* Al5NP4 [I-4]: SCAN (remark: doubtful: it includes the strain energy of another functional's geometry) ΔH_f -0.84 eV/atom
* YLa2Al2 [Cmmm]: mBEEF near-Fermi-level density of states (DOS, window half-width ≈ 0.2 eV) 1.210 states/eV per atom
* cinnabar (HgS) [#154], -0.75% uniaxial deformation along [0001]: GW (G0W0 from HSE06) calculated E_g 2.63 eV; vs measured: unstrained HgS (hexagonal, P3121): band gap 2.0 eV (300 K)
* SrAl2HfO6 [R3]: MACE-MPA-0 (machine-learned potential) c44 68.80 GPa, ν_VRH 0.262, polycrystalline longitudinal sound velocity 6.529 km s⁻¹, polycrystalline shear wave velocity 3.707 km s⁻¹, θ_D from the mean sound velocity 553.2 K
* MgHgZn₂Te₂Se₂ [#5]: SevenNet-0 (machine-learned potential) volume per atom 29.2 Å3/atom
* CdI2-type ZrTe₂: HSE06+D3(BJ) near-Fermi-level density of states (DOS, window half-width ≈ 0.2 eV) 0.216 states/eV per atom, average band velocity magnitude at E_F 5.338 10⁵ m/s
* MnRh₂ [#12]: HSE06 (remark: not the ground state) volume per atom 14.1 Å3/atom
* VRhIn [#129]: r²SCAN highest zone-center phonon frequency of the computed cell 306.5 cm^-1
* Ta₂ZrMoP₄ [#25]: MACE-MPA-0 (machine-learned potential) volume per atom 15.6 Å3/atom
* Ba₄NiZn [#123]: PET-OMat-S (machine-learned potential) (remark: without LO-TO splitting) ω_max(Γ) 103 cm^-1
* NaAg3ZrSe4 [P-43m], +1% biaxial strain in the (111) plane: HSE06 calculated direct gap E_g,dir 2.659 eV
* ordered MgSe₀.₇₅Te₀.₂₅ [#160]: r²SCAN ΔH_f -1.35 eV/atom
* Lu₆In₂O [#225]: LDA near-Fermi-level density of states (DOS, window half-width ≈ 0.2 eV) 0.782 states/eV per atom
* CaBi₂O₆ [#162]: mBJ conduction-band effective mass 0.56 m0
* AgNiSn [P42/mmc]: GGA-PBEsol minimum optical phonon frequency ω_min at the Γ point (imaginary modes negative) 27.53 cm^-1
* Cd3HgS2Te2 [P3m1], -1% uniaxial strain along [0001]: HSEsol calculated E_g 0.50 eV
* Ag₂SbAlSe₄ [#82]: r²SCAN ΔH_f -0.38 eV/atom
* VWRhPt [#47]: PET-OMat-S (machine-learned potential) (remark: without LO-TO splitting) ω_max(Γ) 228 cm^-1
* InScGe2O7 [C2], on the lattice of YScGe2O7: TASK calculated direct gap E_g,dir 4.546 eV
* Sc₂Ni₂Si [#71]: vdW-DF2 near-Fermi-level density of states (DOS, window half-width ≈ 0.2 eV) 0.860 states/eV per atom
* BaZrN2 [P4/nmm]: BLYP minimum optical phonon frequency ω_min at the Γ point (imaginary modes negative) 66.14 cm^-1
* Hf₄NiGa [#97]: GGA-PBEsol minimum optical phonon frequency ω_min at the Γ point (imaginary modes negative) 30.46 cm^-1
* TiCrSi₄C₆ [#25]: r²SCAN net spin moment 0.17 μB/atom
* Sn₂PbSi [#156]: r2SCAN+SOC near-Fermi-level density of states (DOS, window half-width ≈ 0.2 eV) 0.165 states/eV per atom